Computed values

compound, space group, method, "abs. cross section per particle volume (small sphere in water, 400–700 nm) [μm²/μm³]", "abs. cross section per particle volume (small sphere in water, 700–1350 nm) [μm²/μm³]"
MgIn₁₉, "P4/mmm, #123", r2SCAN meta-GGA, 3.4, 1.0